crystal & space group & functional & result \\
\hline
rhombohedral PbCs$_{6}$Br$_{8}$ & R$\bar{3}$, rhombohedral & r2SCAN+rVV10 & mean Bader basin volume (Cs) 38.5 Å³; mean Bader basin volume (Pb) 25.2 Å³; mean Bader basin volume (Br) 43.4 Å³ \\
YMg11Cu & C2/m & r2SCAN & mean Bader basin volume (Y) 22.5 Å³; mean Bader basin volume (Mg) 14.5 Å³; mean Bader basin volume (Cu) 64.5 Å³ \\
monoclinic Pu$_{4}$SrO$_{12}$ & C2/m, monoclinic & r2SCAN+U & mean Bader basin volume (Sr) 15.7 Å³; mean Bader basin volume (Pu) 15.3 Å³; mean Bader basin volume (O) 16.4 Å³ \\
triclinic C$_{12}$H$_{14}$ClN$_{3}$ & P$\bar{1}$, triclinic & r2SCAN+rVV10 & mean Bader basin volume (C) 9.5 Å³; mean Bader basin volume (H) 6.5 Å³; mean Bader basin volume (N) 12.8 Å³; mean Bader basin volume (Cl) 29.9 Å³ \\
orthorhombic Ru$_{3}$VTa$_{2}$ & Pmma, orthorhombic & r2SCAN & mean Bader basin volume (Ta) 13.4 Å³; mean Bader basin volume (V) 9.4 Å³; mean Bader basin volume (Ru) 17.9 Å³ \\
tetragonal Rh$_{2}$NiSc$_{3}$ & P4/mmm, tetragonal & r2SCAN & mean Bader basin volume (Sc) 10.3 Å³; mean Bader basin volume (Ni) 20.2 Å³; mean Bader basin volume (Rh) 23.1 Å³ \\
tetragonal Zn$_{3}$IrTi$_{4}$ & P4/mmm, tetragonal & r2SCAN & mean Bader basin volume (Ti) 10.9 Å³; mean Bader basin volume (Ir) 25.4 Å³; mean Bader basin volume (Zn) 17.4 Å³ \\
CaNpZrO6 & P-31c & r2SCAN+U & mean Bader basin volume (Ca) 12.7 Å³; mean Bader basin volume (Np) 14.2 Å³; mean Bader basin volume (Zr) 10.4 Å³; mean Bader basin volume (O) 15.5 Å³ \\
monoclinic Mn$_{2}$BaSi$_{2}$O$_{7}$ & C2/c, monoclinic & r2SCAN+U & mean Bader basin volume (Ba) 25.1 Å³; mean Bader basin volume (Mn) 11.3 Å³; mean Bader basin volume (Si) 2.8 Å³; mean Bader basin volume (O) 16.1 Å³ \\
GaPSeS3 & P1 & r2SCAN & mean Bader basin volume (Ga) 13.2 Å³; mean Bader basin volume (P) 11.6 Å³; mean Bader basin volume (Se) 31.6 Å³; mean Bader basin volume (S) 28.9 Å³ \\
trigonal Ti$_{10}$BBi$_{6}$ & P$\bar{3}$1m, trigonal & r2SCAN & mean Bader basin volume (Ti) 12.9 Å³; mean Bader basin volume (B) 16.3 Å³; mean Bader basin volume (Bi) 30.4 Å³ \\
monoclinic TaTlI$_{6}$ & C2/c, monoclinic & r2SCAN+rVV10 & mean Bader basin volume (Tl) 30.5 Å³; mean Bader basin volume (Ta) 14.3 Å³; mean Bader basin volume (I) 44.9 Å³ \\